When Zr4AgIn3 [P4/mmm] is calculated with r2SCAN, the calculated E_gap is 0.0 eV.

We ran mBEEF on HfTi3O8 [Immm] and found that its calculated E_gap is 2.4 eV.

We ran r2SCAN-L on Pt2Cu3Ga2 [R3m] and found that its calculated E_gap is 0.0 eV.

When C4H6 [C2/m] (-1.5% biaxial strain in the (001) plane) is calculated with r2SCAN, the calculated E_gap is 5.2 eV.